Computed values

Task: estimate the r2SCAN+rVV10 result for the etch step (*O)2(*SiH)SiH + HCl(g) → (*O)(*SiH)SiHCl + *OH (HCl breaking the Si-O back bond; O inserted in two of its back bonds) on Si(100)-(2×1), with one H on each dimer atom (1.18 nm² cell).
Answer: change in outward dipole moment per cell from the initial surface to the adsorbed products 0.02 e Å

Q: What does r2SCAN+rVV10 give for the etch step (*O)2SiCl2 + HF(g) → (*O)SiCl2F + *OH (HF breaking the Si-O back bond; once the site has reacted with 1 HCl) on α-cristobalite SiO2(101) slab terminated by 4.9 single Si–OH groups per nm² of surface (1.63 nm² supercell)?
A: The change in outward dipole moment per cell from the initial surface to the adsorbed products is 0.20 e Å.